DFT results

According to scalar-relativistic r²SCAN, the P–Ag pair (neutral atoms, isolated) (in the lowest electronic state located) has an energy spacing of the two most stable electronic configurations identified at an interatomic distance of 0.3 Å of 0.47 eV, an energy spacing of the two most stable electronic configurations identified at an interatomic distance of 0.8 Å of 0.25 eV, an energy spacing of the two most stable electronic configurations identified at an interatomic distance of 0.9 Å of 0.92 eV, an energy spacing of the two most stable electronic configurations identified at an interatomic distance of 1 Å of 0.28 eV, an energy spacing of the two most stable electronic configurations identified at an interatomic distance of 1.1 Å of 0.27 eV and an energy spacing of the two most stable electronic configurations identified at an interatomic distance of 1.2 Å of 0.64 eV.
At the scalar-relativistic r²SCAN level, the Sr–Tc pair (neutral atoms, isolated) (in the lowest electronic state located) shows an energy spacing of the two most stable electronic configurations identified at an interatomic distance of 0.35 Å of 0.68 eV, an energy spacing of the two most stable electronic configurations identified at an interatomic distance of 1 Å of 0.73 eV, an energy spacing of the two most stable electronic configurations identified at an interatomic distance of 1.1 Å of 0.85 eV, an energy spacing of the two most stable electronic configurations identified at an interatomic distance of 1.2 Å of 0.60 eV, an energy spacing of the two most stable electronic configurations identified at an interatomic distance of 1.3 Å of 0.19 eV and an energy spacing of the two most stable electronic configurations identified at an interatomic distance of 1.4 Å of 0.73 eV.
According to scalar-relativistic r²SCAN, the Lu–Ir pair (neutral atoms, isolated) (in the lowest electronic state located) has an energy spacing of the two most stable electronic configurations identified at an interatomic distance of 1 Å of 0.16 eV, an energy spacing of the two most stable electronic configurations identified at an interatomic distance of 1.1 Å of 0.28 eV, an energy spacing of the two most stable electronic configurations identified at an interatomic distance of 1.2 Å of 0.47 eV, an energy spacing of the two most stable electronic configurations identified at an interatomic distance of 1.3 Å of 0.47 eV, an energy spacing of the two most stable electronic configurations identified at an interatomic distance of 1.4 Å of 0.52 eV and an energy spacing of the two most stable electronic configurations identified at an interatomic distance of 1.5 Å of 0.64 eV.
At the scalar-relativistic r²SCAN level, the Be–K pair (neutral atoms, isolated) (in the lowest electronic state located) shows an energy spacing of the two most stable electronic configurations identified at an interatomic distance of 0.1 Å of 0.09 eV, an energy spacing of the two most stable electronic configurations identified at an interatomic distance of 0.3 Å of 0.78 eV, an energy spacing of the two most stable electronic configurations identified at an interatomic distance of 0.35 Å of 0.50 eV, an energy spacing of the two most stable electronic configurations identified at an interatomic distance of 0.4 Å of 0.45 eV, an energy spacing of the two most stable electronic configurations identified at an interatomic distance of 0.45 Å of 0.63 eV and an energy spacing of the two most stable electronic configurations identified at an interatomic distance of 0.7 Å of 0.41 eV.
At the scalar-relativistic r²SCAN level, the O–Ge pair (neutral atoms, isolated) (in the lowest electronic state located) shows an energy spacing of the two most stable electronic configurations identified at an interatomic distance of 0.15 Å of 0.51 eV, an energy spacing of the two most stable electronic configurations identified at an interatomic distance of 0.2 Å of 0.98 eV, an energy spacing of the two most stable electronic configurations identified at an interatomic distance of 0.3 Å of 0.92 eV, an energy spacing of the two most stable electronic configurations identified at an interatomic distance of 0.45 Å of 0.80 eV, an energy spacing of the two most stable electronic configurations identified at an interatomic distance of 0.5 Å of 0.13 eV and an energy spacing of the two most stable electronic configurations identified at an interatomic distance of 0.6 Å of 0.59 eV.
At the scalar-relativistic r²SCAN level, the Sc–Cr pair (neutral atoms, isolated) (in the lowest electronic state located) shows an energy spacing of the two most stable electronic configurations identified at an interatomic distance of 1.3 Å of 0.38 eV, an energy spacing of the two most stable electronic configurations identified at an interatomic distance of 1.4 Å of 0.17 eV, an energy spacing of the two most stable electronic configurations identified at an interatomic distance of 1.5 Å of 0.65 eV, an energy spacing of the two most stable electronic configurations identified at an interatomic distance of 1.8 Å of 0.75 eV and an energy spacing of the two most stable electronic configurations identified at an interatomic distance of 2 Å of 0.49 eV.
At the scalar-relativistic r²SCAN level, the Sc–Lu pair (neutral atoms, isolated) (in the lowest electronic state located) shows an energy spacing of the two most stable electronic configurations identified at an interatomic distance of 1.5 Å of 0.36 eV, an energy spacing of the two most stable electronic configurations identified at an interatomic distance of 1.6 Å of 0.12 eV, an energy spacing of the two most stable electronic configurations identified at an interatomic distance of 1.8 Å of 0.04 eV, an energy spacing of the two most stable electronic configurations identified at an interatomic distance of 2 Å of 0.03 eV, an energy spacing of the two most stable electronic configurations identified at an interatomic distance of 2.2 Å of 0.04 eV and an energy spacing of the two most stable electronic configurations identified at an interatomic distance of 2.4 Å of 0.26 eV.
According to scalar-relativistic r²SCAN, an isolated pair of neutral Ni and Zr atoms (lowest electronic state found) has an energy spacing of the two most stable electronic configurations identified at an interatomic distance of 1.8 Å of 0.21 eV and an energy spacing of the two most stable electronic configurations identified at an interatomic distance of 2 Å of 0.18 eV.
According to scalar-relativistic r²SCAN, the Tc–Ir pair (neutral atoms, isolated) (in the lowest electronic state located) has an energy spacing of the two most stable electronic configurations identified at an interatomic distance of 0.8 Å of 0.34 eV, an energy spacing of the two most stable electronic configurations identified at an interatomic distance of 0.9 Å of 0.48 eV, an energy spacing of the two most stable electronic configurations identified at an interatomic distance of 1 Å of 0.23 eV, an energy spacing of the two most stable electronic configurations identified at an interatomic distance of 1.1 Å of 0.08 eV, an energy spacing of the two most stable electronic configurations identified at an interatomic distance of 1.2 Å of 0.18 eV and an energy spacing of the two most stable electronic configurations identified at an interatomic distance of 1.3 Å of 0.60 eV.
At the scalar-relativistic r²SCAN level, an isolated pair of neutral Rh and In atoms (lowest electronic state found) shows an energy spacing of the two most stable electronic configurations identified at an interatomic distance of 0.35 Å of 0.69 eV, an energy spacing of the two most stable electronic configurations identified at an interatomic distance of 0.4 Å of 0.08 eV, an energy spacing of the two most stable electronic configurations identified at an interatomic distance of 0.45 Å of 0.58 eV, an energy spacing of the two most stable electronic configurations identified at an interatomic distance of 0.6 Å of 0.62 eV, an energy spacing of the two most stable electronic configurations identified at an interatomic distance of 0.9 Å of 0.36 eV and an energy spacing of the two most stable electronic configurations identified at an interatomic distance of 1 Å of 0.65 eV.
According to scalar-relativistic r²SCAN, the Cd–Sn pair (neutral atoms, isolated) (in the lowest electronic state located) has an energy spacing of the two most stable electronic configurations identified at an interatomic distance of 0.5 Å of 0.81 eV, an energy spacing of the two most stable electronic configurations identified at an interatomic distance of 1.1 Å of 0.22 eV, an energy spacing of the two most stable electronic configurations identified at an interatomic distance of 1.2 Å of 0.40 eV, an energy spacing of the two most stable electronic configurations identified at an interatomic distance of 1.3 Å of 0.32 eV, an energy spacing of the two most stable electronic configurations identified at an interatomic distance of 1.4 Å of 0.80 eV and an energy spacing of the two most stable electronic configurations identified at an interatomic distance of 2 Å of 1 eV.
According to scalar-relativistic r²SCAN, an isolated pair of neutral Ca and Sr atoms (lowest electronic state found) has an energy spacing of the two most stable electronic configurations identified at an interatomic distance of 2.6 Å of 0.32 eV, an energy spacing of the two most stable electronic configurations identified at an interatomic distance of 2.8 Å of 0.03 eV, an energy spacing of the two most stable electronic configurations identified at an interatomic distance of 3 Å of 0.25 eV, an energy spacing of the two most stable electronic configurations identified at an interatomic distance of 3.25 Å of 0.36 eV, an energy spacing of the two most stable electronic configurations identified at an interatomic distance of 3.5 Å of 0.03 eV and an energy spacing of the two most stable electronic configurations identified at an interatomic distance of 3.75 Å of 0.24 eV.